Q: What does PET-OMat-S (machine-learned potential) give for TiMoS4 (Cm) (remark: doubtful: it includes the strain energy of another functional's geometry)?
A: The E_f is -1.0 eV per atom.

Task: estimate the v2-sregTM result for a neutral Pd vacancy (site 3 of 5) in ZrTi3Pd12 (P4/mmm) (32-atom cell).
Answer: density of electronic states g(E) within roughly 0.4 eV on either side of the Fermi level 0.826 states/eV per atom